Relaxed structures from a DFT study of Hf on Si's site at the 30° Shockley partial in Si (Fd-3m)

They can include metastable forms and reference structures, such as a clean host or a free molecule. Learned potentials proposed many of the starting structures, and made any amorphous part.

The defect in the perfect supercell (HfSi575, charge -2), relaxed in r2SCAN:
576
Lattice="20.0042 -18.8602 0 20.0042 18.8602 0 0 0 15.3993" pbc="T T T"
Si 20.006 -16.503 0.001
Si 22.228 -15.719 0.001
Si 15.559 -13.358 0.001
Si 22.226 -13.361 0.002
Si 17.782 -12.573 0.001
Si 24.448 -12.577 0.002
Si 11.114 -10.216 0
Si 17.782 -10.216 0.001
Si 24.447 -10.218 0.002
Si 13.336 -9.431 0
Si 20.004 -9.432 0.001
Si 26.669 -9.432 0.002
Si 13.336 -7.073 0
Si 20 -7.074 0
Si 26.633 -7.071 0.022
Si 8.893 -6.287 0
Si 15.558 -6.288 0.001
Si 22.221 -6.288 0.001
Si 28.844 -6.287 0.026
Si 8.892 -3.93 0.001
Si 15.559 -3.931 0.001
Si 22.224 -3.93 0.001
Si 35.565 -3.927 0.002
Si 4.447 -3.145 0
Si 11.114 -3.145 0.001
Si 17.782 -3.147 0.001
Si 24.447 -3.144 0.001
Si 31.095 -3.094 0.029
Si 4.446 -0.788 0.001
Si 11.115 -0.788 0.001
Si 17.782 -0.79 0
Si 24.448 -0.786 0
Si 37.79 -0.783 0.001
Si 31.101 -0.748 0.022
Si 0.003 -0.001 0.001
Si 6.669 -0.003 0.001
Si 13.337 -0.003 0.001
Si 20.004 -0.002 0
Si 26.67 0.001 0
Si 33.34 0.003 0
Si 6.668 2.353 0.001
Si 13.337 2.354 0.001
Si 20.004 2.355 0
Si 26.67 2.359 0
Si 33.34 2.36 0.001
Si 8.891 3.138 0.002
Si 15.561 3.136 0.001
Si 22.226 3.142 0
Si 28.892 3.148 0
Si 35.564 3.146 0.001
Si 8.889 5.495 0.001
Si 15.562 5.492 0.002
Si 22.227 5.5 -0.001
Si 28.893 5.505 -0.001
Si 11.114 6.282 0.003
Si 17.783 6.283 0.001
Si 24.449 6.287 -0.001
Si 31.117 6.287 0
Si 11.111 8.639 0.005
Si 17.785 8.641 0.001
Si 24.45 8.644 -0.001
Si 13.354 9.376 0.028
Si 20.007 9.429 0
Si 26.673 9.431 0
Si 20.011 11.787 0
Si 26.675 11.788 0
Si 15.614 12.573 0.023
Si 22.233 12.572 -0.001
Si 22.228 14.93 0
Si 17.785 15.717 0.001
Si 13.449 11.708 0.174
Si 18.892 -15.718 1.926
Si 18.892 -13.361 1.926
Si 25.561 -13.361 1.926
Si 14.447 -12.572 1.926
Si 21.114 -12.576 1.927
Si 14.447 -10.215 1.926
Si 21.113 -10.219 1.927
Si 27.781 -10.218 1.926
Si 10.002 -9.43 1.925
Si 16.67 -9.431 1.926
Si 23.334 -9.433 1.927
Si 10.004 -7.072 1.924
Si 16.668 -7.074 1.926
Si 23.317 -7.075 1.934
Si 30.002 -7.078 1.925
Si 12.225 -6.288 1.925
Si 18.89 -6.289 1.925
Si 25.531 -6.287 1.94
Si 5.558 -3.929 1.925
Si 12.225 -3.93 1.926
Si 18.892 -3.933 1.925
Si 25.555 -3.929 1.928
Si 32.231 -3.926 1.923
Si 7.781 -3.145 1.926
Si 14.448 -3.146 1.925
Si 21.114 -3.145 1.926
Si 27.779 -3.142 1.925
Si 34.452 -3.142 1.925
Si 1.115 -0.785 1.926
Si 7.78 -0.788 1.926
Si 14.448 -0.789 1.926
Si 21.115 -0.788 1.925
Si 27.78 -0.782 1.927
Si 34.451 -0.784 1.924
Si 3.337 -0.001 1.926
Si 10.003 -0.004 1.926
Si 16.672 -0.005 1.925
Si 23.337 -0.001 1.925
Si 29.994 0.028 1.94
Si 36.675 0 1.925
Si 3.335 2.357 1.926
Si 10.003 2.353 1.927
Si 16.672 2.351 1.926
Si 23.338 2.357 1.924
Si 29.999 2.378 1.933
Si 36.674 2.357 1.925
Si 5.558 3.142 1.926
Si 12.226 3.137 1.927
Si 18.893 3.14 1.925
Si 25.56 3.144 1.924
Si 32.228 3.147 1.926
Si 12.227 5.493 1.928
Si 18.894 5.498 1.925
Si 25.561 5.501 1.924
Si 32.229 5.504 1.926
Si 7.78 6.284 1.926
Si 14.458 6.255 1.94
Si 21.116 6.285 1.924
Si 27.782 6.29 1.924
Si 14.462 8.601 1.945
Si 21.118 8.643 1.924
Si 27.784 8.646 1.924
Si 10 9.426 1.928
Si 16.674 9.426 1.926
Si 23.34 9.43 1.924
Si 16.713 11.787 1.942
Si 23.343 11.787 1.925
Si 18.924 12.573 1.938
Si 25.564 12.574 1.924
Si 18.899 14.931 1.926
Si 21.119 15.717 1.926
Si 32.224 -6.286 1.963
Si 13.335 -7.073 3.85
Si 8.895 -6.287 3.849
Si 15.556 -6.288 3.85
Si 28.89 -6.288 3.848
Si 28.893 -3.929 3.848
Si 35.564 -3.93 3.849
Si 17.781 -3.148 3.849
Si 31.116 -3.141 3.848
Si 17.783 -0.793 3.849
Si 31.114 -0.781 3.85
Si 37.786 -0.787 3.85
Si 0.001 -0.001 3.85
Si 20.003 -0.003 3.849
Si 33.339 0.001 3.849
Si 20.005 2.355 3.849
Si 33.339 2.358 3.85
Si 22.226 3.142 3.849
Si 35.562 3.143 3.85
Si 22.228 5.5 3.848
Si 24.45 6.287 3.849
Si 24.451 8.644 3.849
Si 13.337 9.425 3.85
Si 26.673 9.433 3.849
Si 26.677 11.789 3.848
Si 15.561 12.572 3.848
Si 17.783 15.716 3.849
Si 20.005 -16.504 3.85
Si 22.227 -15.719 3.851
Si 15.558 -13.36 3.85
Si 22.227 -13.361 3.851
Si 17.78 -12.575 3.851
Si 24.449 -12.575 3.851
Si 11.114 -10.215 3.85
Si 17.78 -10.218 3.851
Si 24.448 -10.217 3.851
Si 13.336 -9.43 3.85
Si 20.002 -9.432 3.851
Si 26.67 -9.431 3.851
Si 19.994 -7.075 3.854
Si 26.665 -7.073 3.851
Si 22.212 -6.288 3.856
Si 8.893 -3.93 3.85
Si 15.558 -3.931 3.85
Si 22.223 -3.93 3.852
Si 4.449 -3.143 3.85
Si 11.115 -3.146 3.851
Si 24.445 -3.142 3.852
Si 4.449 -0.786 3.851
Si 11.115 -0.789 3.851
Si 24.446 -0.785 3.851
Si 6.671 -0.001 3.851
Si 13.338 -0.005 3.851
Si 26.668 0.002 3.851
Si 6.67 2.356 3.851
Si 13.338 2.352 3.852
Si 26.669 2.36 3.85
Si 8.892 3.141 3.851
Si 15.564 3.127 3.856
Si 28.888 3.157 3.856
Si 8.892 5.499 3.851
Si 15.568 5.48 3.861
Si 28.891 5.511 3.853
Si 11.115 6.283 3.851
Si 17.785 6.282 3.852
Si 31.117 6.289 3.85
Si 11.114 8.642 3.851
Si 17.785 8.641 3.851
Si 20.009 9.428 3.851
Si 13.333 11.787 3.87
Si 20.025 11.786 3.859
Si 22.243 12.573 3.855
Si 22.232 14.931 3.851
Si 18.892 -15.718 5.775
Si 18.892 -13.361 5.775
Si 25.561 -13.36 5.776
Si 14.446 -12.574 5.775
Si 21.115 -12.575 5.775
Si 14.446 -10.217 5.775
Si 21.114 -10.218 5.775
Si 27.783 -10.217 5.775
Si 10.002 -9.429 5.775
Si 16.668 -9.432 5.775
Si 23.336 -9.432 5.776
Si 10.004 -7.072 5.775
Si 16.663 -7.074 5.775
Si 23.332 -7.074 5.775
Si 30.003 -7.073 5.774
Si 12.225 -6.288 5.775
Si 18.882 -6.289 5.775
Si 25.556 -6.288 5.775
Si 32.226 -6.286 5.774
Si 5.561 -3.928 5.775
Si 12.225 -3.931 5.776
Si 18.89 -3.932 5.776
Si 25.559 -3.93 5.775
Si 32.227 -3.928 5.774
Si 7.783 -3.144 5.775
Si 14.448 -3.147 5.776
Si 21.112 -3.144 5.775
Si 27.783 -3.144 5.774
Si 34.451 -3.144 5.774
Si 1.113 -0.786 5.775
Si 7.782 -0.786 5.776
Si 14.449 -0.791 5.776
Si 21.113 -0.787 5.775
Si 27.782 -0.786 5.774
Si 34.451 -0.786 5.774
Si 3.336 -0.001 5.775
Si 10.004 -0.002 5.776
Si 16.674 -0.013 5.775
Si 23.334 0.001 5.774
Si 30.003 0.003 5.774
Si 36.674 -0.001 5.774
Si 16.677 2.34 5.775
Si 3.335 2.357 5.775
Si 10.004 2.355 5.776
Si 23.336 2.358 5.774
Si 30.003 2.362 5.774
Si 36.674 2.357 5.775
Si 5.558 3.142 5.776
Si 12.227 3.14 5.776
Si 18.895 3.138 5.775
Si 25.558 3.145 5.774
Si 32.227 3.144 5.774
Si 12.226 5.497 5.776
Si 18.897 5.496 5.775
Si 25.56 5.503 5.774
Si 32.228 5.502 5.775
Si 7.78 6.286 5.776
Si 14.45 6.28 5.775
Si 21.119 6.283 5.774
Si 27.779 6.296 5.774
Si 14.449 8.64 5.775
Si 21.12 8.641 5.774
Si 27.782 8.651 5.775
Si 10.002 9.429 5.775
Si 16.671 9.428 5.774
Si 23.342 9.429 5.774
Si 16.674 11.787 5.773
Si 23.355 11.787 5.775
Si 18.898 12.572 5.774
Si 25.572 12.574 5.775
Si 18.896 14.93 5.774
Si 21.118 15.716 5.774
Si 20.005 -16.504 7.7
Si 22.228 -15.718 7.7
Si 15.558 -13.36 7.7
Si 22.227 -13.361 7.7
Si 17.78 -12.575 7.7
Si 24.449 -12.575 7.7
Si 11.114 -10.215 7.7
Si 17.78 -10.218 7.7
Si 24.448 -10.217 7.7
Si 13.336 -9.43 7.7
Si 20.002 -9.432 7.7
Si 26.67 -9.431 7.7
Si 13.335 -7.073 7.701
Si 19.994 -7.075 7.697
Si 26.665 -7.073 7.699
Si 8.895 -6.287 7.701
Si 15.556 -6.288 7.702
Si 22.212 -6.287 7.694
Si 28.89 -6.288 7.7
Si 8.893 -3.93 7.701
Si 15.558 -3.932 7.701
Si 22.223 -3.93 7.699
Si 28.893 -3.929 7.7
Si 35.564 -3.93 7.697
Si 4.449 -3.143 7.699
Si 11.115 -3.146 7.7
Si 17.781 -3.148 7.702
Si 24.445 -3.142 7.697
Si 31.116 -3.14 7.7
Si 4.448 -0.786 7.7
Si 11.115 -0.789 7.7
Si 17.783 -0.792 7.702
Si 24.446 -0.785 7.697
Si 31.114 -0.78 7.698
Si 37.787 -0.787 7.699
Si 0.001 -0.001 7.699
Si 6.671 -0.001 7.7
Si 13.337 -0.005 7.7
Si 20.003 -0.003 7.7
Si 26.668 0.002 7.696
Si 33.339 0.001 7.698
Si 6.67 2.356 7.7
Si 13.338 2.352 7.7
Si 20.005 2.355 7.7
Si 26.669 2.36 7.698
Si 33.339 2.359 7.699
Si 8.892 3.141 7.7
Si 15.564 3.127 7.695
Si 22.226 3.142 7.7
Si 35.562 3.143 7.699
Si 28.889 3.156 7.693
Si 8.892 5.499 7.7
Si 15.567 5.481 7.69
Si 22.228 5.5 7.7
Si 28.892 5.51 7.696
Si 11.115 6.284 7.7
Si 17.785 6.282 7.698
Si 24.45 6.287 7.7
Si 31.117 6.289 7.699
Si 11.114 8.642 7.699
Si 17.785 8.641 7.698
Si 24.452 8.644 7.7
Si 13.337 9.427 7.701
Si 20.009 9.428 7.697
Si 26.673 9.433 7.701
Si 13.335 11.789 7.678
Si 20.024 11.786 7.689
Si 26.678 11.789 7.702
Si 15.562 12.573 7.699
Si 22.242 12.573 7.694
Si 22.232 14.931 7.698
Si 17.784 15.716 7.699
Si 18.893 -15.718 9.624
Si 18.892 -13.361 9.625
Si 25.561 -13.361 9.625
Si 14.447 -12.572 9.624
Si 21.114 -12.576 9.624
Si 14.447 -10.215 9.625
Si 21.113 -10.219 9.625
Si 27.782 -10.218 9.625
Si 10.003 -9.43 9.625
Si 16.67 -9.431 9.625
Si 23.335 -9.433 9.624
Si 10.004 -7.072 9.626
Si 16.668 -7.074 9.626
Si 23.316 -7.075 9.616
Si 30.003 -7.077 9.625
Si 12.225 -6.287 9.626
Si 18.89 -6.289 9.626
Si 25.53 -6.287 9.608
Si 32.226 -6.284 9.585
Si 5.558 -3.929 9.625
Si 12.225 -3.93 9.626
Si 18.892 -3.933 9.626
Si 25.555 -3.929 9.621
Si 32.231 -3.924 9.623
Si 7.781 -3.145 9.625
Si 14.448 -3.145 9.626
Si 21.114 -3.145 9.624
Si 27.779 -3.141 9.623
Si 34.453 -3.141 9.621
Si 1.115 -0.785 9.624
Si 7.78 -0.788 9.625
Si 14.448 -0.788 9.626
Si 21.115 -0.788 9.625
Si 27.78 -0.781 9.62
Si 34.452 -0.783 9.623
Si 3.337 0 9.624
Si 10.003 -0.004 9.625
Si 16.672 -0.005 9.626
Si 23.337 -0.001 9.624
Si 29.994 0.028 9.608
Si 36.675 0 9.624
Si 3.336 2.357 9.625
Si 10.003 2.353 9.625
Si 16.672 2.351 9.625
Si 23.338 2.357 9.624
Si 30 2.378 9.616
Si 36.675 2.358 9.624
Si 5.558 3.142 9.625
Si 12.225 3.137 9.624
Si 18.893 3.14 9.624
Si 25.56 3.144 9.624
Si 32.228 3.147 9.623
Si 12.226 5.494 9.623
Si 18.894 5.498 9.624
Si 25.561 5.501 9.624
Si 32.229 5.504 9.624
Si 7.78 6.285 9.625
Si 14.457 6.256 9.611
Si 21.116 6.285 9.624
Si 27.782 6.289 9.624
Si 14.461 8.603 9.607
Si 21.118 8.643 9.624
Si 27.784 8.646 9.625
Si 10.001 9.427 9.624
Si 16.674 9.426 9.623
Si 23.34 9.43 9.624
Si 16.712 11.788 9.605
Si 23.343 11.788 9.624
Si 18.923 12.573 9.61
Si 25.564 12.574 9.625
Si 18.899 14.931 9.622
Si 21.12 15.717 9.623
Si 13.44 11.707 11.379
Si 20.006 -16.503 11.549
Si 22.228 -15.719 11.549
Si 15.559 -13.357 11.549
Si 22.226 -13.361 11.549
Si 17.782 -12.573 11.55
Si 24.447 -12.577 11.55
Si 17.782 -10.216 11.55
Si 24.447 -10.218 11.549
Si 26.669 -9.432 11.549
Si 26.631 -7.07 11.527
Si 22.221 -6.288 11.549
Si 28.841 -6.284 11.519
Si 22.225 -3.93 11.549
Si 28.887 -3.924 11.549
Si 35.566 -3.927 11.543
Si 4.447 -3.145 11.549
Si 24.447 -3.144 11.548
Si 31.098 -3.095 11.52
Si 4.447 -0.788 11.55
Si 24.448 -0.786 11.549
Si 37.789 -0.784 11.549
Si 31.102 -0.749 11.526
Si 0.004 0 11.548
Si 6.669 -0.003 11.55
Si 20.004 -0.002 11.549
Si 26.67 0.002 11.548
Si 33.34 0.004 11.547
Si 20.004 2.355 11.549
Si 26.67 2.359 11.549
Si 33.34 2.361 11.548
Si 8.891 3.138 11.549
Si 22.226 3.142 11.549
Si 28.892 3.148 11.549
Si 35.565 3.146 11.549
Si 8.889 5.494 11.55
Si 15.561 5.493 11.549
Si 22.227 5.5 11.549
Si 28.893 5.505 11.55
Si 11.113 6.282 11.549
Si 17.783 6.283 11.549
Si 24.449 6.287 11.549
Si 31.117 6.287 11.549
Si 11.111 8.64 11.546
Si 17.784 8.641 11.548
Si 24.451 8.644 11.549
Si 13.353 9.377 11.526
Si 20.007 9.429 11.548
Si 26.673 9.431 11.549
Si 20.012 11.787 11.547
Si 26.675 11.789 11.55
Si 15.61 12.573 11.523
Si 22.233 12.572 11.549
Si 22.229 14.93 11.549
Si 17.784 15.717 11.547
Si 11.114 -10.216 11.55
Si 13.336 -9.431 11.55
Si 20.004 -9.431 11.55
Si 13.336 -7.074 11.551
Si 20.001 -7.074 11.551
Si 8.893 -6.287 11.55
Si 15.558 -6.288 11.551
Si 8.892 -3.93 11.55
Si 15.559 -3.931 11.55
Si 11.114 -3.145 11.55
Si 17.782 -3.147 11.55
Si 11.115 -0.788 11.55
Si 17.782 -0.79 11.55
Si 13.337 -0.003 11.55
Si 6.668 2.354 11.55
Si 13.337 2.355 11.55
Si 15.561 3.136 11.55
Si 18.902 -15.707 13.475
Si 18.898 -13.353 13.475
Si 25.547 -13.377 13.475
Si 14.447 -12.573 13.475
Si 21.119 -12.571 13.475
Si 27.76 -10.255 13.476
Si 14.447 -10.216 13.475
Si 21.117 -10.215 13.475
Si 10.002 -9.43 13.475
Si 16.67 -9.431 13.475
Si 23.339 -9.43 13.475
Si 29.792 -7.152 13.468
Si 10.003 -7.072 13.475
Si 16.668 -7.074 13.475
Si 23.334 -7.073 13.475
Si 12.225 -6.287 13.475
Si 18.89 -6.289 13.475
Si 25.554 -6.286 13.475
Hf 32.224 -6.279 13.479
Si 5.558 -3.929 13.475
Si 12.225 -3.93 13.475
Si 18.892 -3.932 13.475
Si 25.557 -3.929 13.474
Si 32.231 -3.696 13.476
Si 7.78 -3.144 13.475
Si 14.448 -3.145 13.475
Si 21.115 -3.145 13.474
Si 27.778 -3.14 13.473
Si 34.489 -3.097 13.472
Si 1.11 -0.79 13.475
Si 7.781 -0.787 13.475
Si 14.448 -0.789 13.475
Si 21.115 -0.788 13.474
Si 27.781 -0.783 13.474
Si 34.48 -0.75 13.473
Si 3.332 -0.006 13.475
Si 10.003 -0.002 13.475
Si 16.672 -0.005 13.475
Si 23.337 -0.001 13.474
Si 30.002 0.006 13.473
Si 36.694 0.026 13.474
Si 3.329 2.349 13.475
Si 10.003 2.355 13.475
Si 16.672 2.351 13.475
Si 23.338 2.357 13.474
Si 30.004 2.362 13.474
Si 36.685 2.376 13.474
Si 5.55 3.13 13.476
Si 12.226 3.142 13.475
Si 18.893 3.14 13.474
Si 25.559 3.144 13.474
Si 32.228 3.144 13.474
Si 12.226 5.499 13.475
Si 18.894 5.498 13.474
Si 25.561 5.502 13.474
Si 32.229 5.502 13.475
Si 7.762 6.258 13.475
Si 14.451 6.279 13.475
Si 21.116 6.286 13.474
Si 27.782 6.29 13.474
Si 14.455 8.635 13.475
Si 21.118 8.643 13.474
Si 27.784 8.647 13.474
Si 9.972 9.379 13.476
Si 16.675 9.425 13.474
Si 23.339 9.43 13.474
Si 16.679 11.781 13.473
Si 23.343 11.788 13.474
Si 18.898 12.57 13.473
Si 25.564 12.574 13.475
Si 18.893 14.929 13.473
Si 21.114 15.713 13.474
Si 28.887 -3.925 15.398
